* S diffusion along the coincidence interface of Cu(111) with Al-terminated wurtzite AlN(0001), matched at 13:9 surface cells, rotated by 13.9°, AlN strained by -2.2% and -2.2%: r²SCAN (remark: this method missed its lab check; an idealized interface) ΔE_sub of S relative to the most stable S state there 0.00 eV, relative energy of the substitutional S–vacancy pair on Cu sites, referenced to the most stable S state there 0.68 eV, interstitial or interstitialcy S defect energy, with the most stable S state there as zero 1.47 eV